Simulation summary

Crystal & Case & Theory & Remark & log10 of the site-normalized net reaction rate in s⁻¹ at 250 °C, with competing channels neglected & log10 of the site-normalized net reaction rate in s⁻¹ at 400 °C, with competing channels neglected & log10 of the site-normalized net reaction rate in s⁻¹ at 550 °C, with competing channels neglected \\
\hline
α-cristobalite SiO$_{2}$(101) slab terminated by single silanols at a coverage of 4.9 nm⁻² & reaction O-[C3H9Si]* + MoO2Cl2 → O-MoOCl2(O[C3H9Si])* at a full inhibitor layer of (dimethylamino)trimethylsilane (bound by SiMe3(NMe2) + H* → SiC3H9* + C2H7N; 2.5 per nm²), 10 Pa gas pressure, 1.63 nm² cell & transition-state theory on optB88-vdW//r2SCAN+rVV10 & not checked against measurements; the product can fall back, so it assumes a further step that takes 1 s; with estimated vibrations & -15.8 & -12.7 & -11.7 \\